Calculated properties

* hexagonal La2O3, biaxial ε∥ = +1.5%, (0001) plane: PBE+D3(BJ) energy relative to the unstrained cell 5.127 meV/atom, mean in-plane stress, positive in tension 3.317 GPa